* α-quartz SiO₂, phosphorus interstitial migration, singly negative: CCSD(T) embedded in RPA+ (remark: this method missed its lab check) migration barrier (along [0 0 1]) 1.36 eV
* polar orthorhombic HfO₂, tin interstitial migration, net charge 0: DFT-r2SCAN migration barrier (along [1 0 0]) 1.44 eV, upper bound on the migration barrier (within the (0 1 0) plane) 1.54 eV, upper bound on the migration barrier (in all three dimensions) 2.13 eV
* zinc-blende InP, diffusion of the Se_P-V_P complex, doubly positive: RPA+ on r2SCAN's orbitals (remark: The guest and the vacancy have formal charges of one sign, so they may repel, and be kept together only by the definition; this method missed its lab check) migration barrier (in all three dimensions) 2.35 eV
* 4H-SiC, arsenic interstitial migration, singly positive, unpaired electrons: 2: DFT-r2SCAN (remark: If the spin changes on the way, to 0 unpaired electrons, the barrier in HSE06 could be as low as 3.06 eV; this method missed its lab check) migration barrier (within the (0 0 1) plane) 3.22 eV
* Cu₃Nb₂O₈ (copper niobium oxide) [#2], copper vacancy (V_Cu) diffusion, ion charge: 2, path: the easiest: r2SCAN on a learned potential's paths migration barrier 0.80 eV
* η-carbide-type Ti₄Ni₂O, oxygen vacancy (V_O) diffusion, path: the easiest: r2SCAN on a learned potential's paths migration barrier 3.12 eV
* zinc-blende BN, zinc interstitial migration, net charge 0: DFT-HSE06 (remark: At the highest saddle the closed shell isn't the lowest electronic state) migration barrier (in all three dimensions) 4.50 eV
* zinc-blende ZnSe, nitrogen interstitial migration, singly positive, unpaired electrons: 2: CCSD(T) embedded in RPA+ (remark: If the spin changes on the way, to 0 unpaired electrons, the barrier in r2SCAN could be as low as 0.99 eV; If the spin changes on the way, to 0 unpaired electrons, the barrier in HSE06 could be as low as 1.06 eV; In r2SCAN, in the smaller cell, this record's own spin lies at only 0.99 eV at the highest saddle of the path with 0 unpaired electrons; this method missed its lab check) migration barrier (in all three dimensions) 1.43 eV
* BaAu₂P₄ (barium gold phosphide) [#70], barium vacancy (V_Ba) diffusion, ion charge: 2, path: the easiest: HSE06 on a learned potential's paths migration barrier 2.48 eV
* BeP₂ (beryllium phosphide) [#15], beryllium vacancy (V_Be) diffusion, ion charge: 2, path: the easiest: HSE06 on a learned potential's paths migration barrier 2.45 eV
* ordered zinc-blende Si₀.₅Ge₀.₅, zirconium interstitial migration, net charge 0, unpaired electrons: 2: RPA+ on HSE06's orbitals (remark: The program warned of gap_may_close) migration barrier (in all three dimensions) 2.17 eV
* tetragonal SnO, diffusion of the Cl_O-V_O complex, triply positive: DFT-r2SCAN (remark: The lowest form's or the saddle's largest moves, in the smaller cell and then in HSE06, add up to over 0.8 Å, so HSE06's value is less sure) migration barrier (within the (0 0 1) plane) 0.93 eV, upper bound on the migration barrier (in all three dimensions) 2.97 eV
* bixbyite In₂O₃, iron interstitial migration, triply positive, unpaired electrons: 5: DFT-HSE06 migration barrier (in all three dimensions) 1.11 eV
* ZnO, V migration by the interstitial mechanism, wurtzite, charge +2, unpaired electrons: 3: RPA+ on r2SCAN's orbitals (remark: In r2SCAN a form with the displaced host atom further from the guest, or the host further rearranged, lies up to 0.2 eV below the lowest compact form; At the lowest form or the saddle a carrier is only weakly bound, and spreads over much of the supercell; r2SCAN's gap at that k-point is only 0.20 eV in one structure, and the RPA is unsure at small gaps; r2SCAN's own value at that k-point differs by 0.65 eV from that with the cell's usual sampling, so the defect's levels disperse or its state differs; this method missed its lab check) migration barrier (within the (0 0 1) plane) 0.82 eV
* HfZrO4, Co migration by the interstitial mechanism, ordered ferroelectric, charge 0, unpaired electrons: 1: DFT-HSE06 (remark: this method missed its lab check) migration barrier (along [1 0 0]) 1.67 eV
* bulk 2H-WS₂, gallium interstitial migration, singly positive: DFT-HSE06 (remark: r2SCAN's barrier changed by -0.15 eV from the smaller supercell to the larger, so it may not be converged in the cell's size) migration barrier (within the (0 0 1) plane) 1.44 eV
* wurtzite GaN, silicon interstitial migration, net charge +4: DFT-r2SCAN (remark: In r2SCAN another form that isn't compact lies up to 0.1 eV below the one that the barrier counts from) migration barrier (within the (0 0 1) plane) 1.90 eV, upper bound on the migration barrier (in all three dimensions) 2.04 eV
* zinc-blende GaP, nitrogen interstitial migration, singly negative: RPA+ on HSE06's orbitals migration barrier (in all three dimensions) 1.97 eV
* ordered zinc-blende In₀.₅Ga₀.₅As, argon interstitial migration, net charge 0: DFT-r2SCAN (remark: In r2SCAN, at the highest saddle, a mostly filled level lies 0.19 eV above the host's conduction edge, so with that method's gap the defect may not hold this charge there) migration barrier (within the (0 0 1) plane) 0.83 eV
* zinc-blende AlAs, chlorine interstitial migration, singly positive: RPA+ on HSE06's orbitals (remark: not checked against measurements) migration barrier (in all three dimensions) 1.23 eV
* α-quartz GeO₂, argon interstitial migration, net charge 0: DFT-HSE06 migration barrier (along [0 0 1]) 0.23 eV
* β-Ga₂O₃, phosphorus interstitial migration, net charge +5: RPA+ on r2SCAN's orbitals (remark: In r2SCAN a form with the displaced host atom further from the guest, or the host further rearranged, lies up to 0.2 eV below the lowest compact form; this method missed its lab check) migration barrier (along [0 1 0]) 2.38 eV
* ZnTe [F-43m], Mg migration by the vacancy mechanism, zinc-blende, on Zn's site, paired with a vacancy of Zn, charge -2: DFT-r2SCAN migration barrier (in all three dimensions) 1.37 eV, top of the highest hop in which the guest moves 0.72 eV
* Ge, V migration by the interstitial mechanism, diamond-cubic, charge +2, unpaired electrons: 3: DFT-r2SCAN migration barrier (in all three dimensions) 1.01 eV
* corundum Al₂O₃, chromium interstitial migration, triply positive, unpaired electrons: 3: RPA+ on HSE06's orbitals (remark: 1 of the search's elastic bands or relaxations gave no result, which could hide a lower path; this method missed its lab check) migration barrier (along [0 0 1]) 3.45 eV
* bixbyite Y₂O₃, palladium interstitial migration, doubly positive, unpaired electrons: 2: DFT-HSE06 (remark: If the spin changes on the way, to 0 unpaired electrons, the barrier in r2SCAN could be as low as 1.27 eV; If the spin changes on the way, to 0 unpaired electrons, the barrier in HSE06 could be as low as 1.28 eV) migration barrier (in all three dimensions) 1.88 eV
* bulk 2H-MoS₂, zinc interstitial migration, net charge 0: CCSD(T) embedded in RPA+ (remark: The program warned of gap_may_close; this method missed its lab check) migration barrier (within the (0 0 1) plane) 0.95 eV
* tetragonal SrTiO₃, diffusion of the C_O-V_O complex, net charge 0: DFT-r2SCAN migration barrier (in all three dimensions) 2.14 eV, top of the highest hop in which the guest moves 2.14 eV
* ZrO2, Zn migration by the interstitial mechanism, monoclinic, charge 0: DFT-r2SCAN (remark: this method missed its lab check) migration barrier (at least along [0 1 0]) 2.67 eV
* bulk 2H-WSe₂, cobalt interstitial migration, singly positive, unpaired electrons: 2: RPA+ on r2SCAN's orbitals (remark: this method missed its lab check) migration barrier (within the (0 0 1) plane) 0.65 eV
* bixbyite Sc₂O₃, ruthenium interstitial migration, doubly positive: DFT-r2SCAN (remark: At the highest saddle the closed shell isn't the lowest electronic state; If the spin changes on the way, to 2 unpaired electrons, the barrier in r2SCAN could be as low as 3.01 eV; If the spin changes on the way, to 2 unpaired electrons, the barrier in HSE06 could be as low as 3.08 eV) migration barrier (in all three dimensions) 3.60 eV
* zinc-blende GaAs, platinum interstitial migration, net charge 0: DFT-HSE06 migration barrier (in all three dimensions) 0.53 eV